DFT results

Q: What does HSE06 on r2SCAN geometries give for an O atom (bonded to 3 Ga; 2.55 Å from the defect) at interstitial H (charge +1; as a hydroxyl; nearest metals Zn at 2.2 Å, Ga at 2.4 Å, Zn at 2.6 Å, Zn at 2.7 Å and In at 2.7 Å) in a-InGaZnO4 (cooling rate 270 K/ps) (remark: such values missed their lab check; a learned potential made the glass)?
A: The NQCC C_Q for ¹⁷O is 4.42 MHz.